DFT results

With r²SCAN+rVV10, we obtain for Na4CdP2 (space group R-3m) an elastic shear modulus of 14 GPa and a Young's modulus of elasticity of 35 GPa.
Calculations on Ti<sub>4</sub>ON<sub>4</sub> (space group I4/m, #87) with r2SCAN yield a width of the spectral range with hyperbolic behavior of 0.00 eV, a C* of 21, a L* value of 52, a color coordinate a* of 17, a b* value of -12 and a minimum principal-axis plasma energy ħω_p,min of 3.16 eV.
Calculations on V2Rh2Ge9 (space group Imm2) with HSE06 yield a theoretical smallest direct band-gap energy E<sub>g</sub>,dir of 0.99 eV, a theoretical density of 6.23 g/cm3 and a formation energy with respect to competing phases of 168 meV per atom.
With r2SCAN, we obtain for ScZrPd<sub>6</sub> (space group P4/mmm, #123) an elastic shear modulus of 82 GPa and a Young's modulus of elasticity of 212 GPa.